Calculated properties

Task: estimate the r2SCAN result for the (302) surface of Th5Si4 (P4_12_12) (remark: perhaps lowered by a distortion).
Answer: surface energy 1.33 J/m2

Q: What does r²SCAN0 give for BiMg8Sc15O32 (R-3m)?
A: The formation energy is -3.48 eV/atom.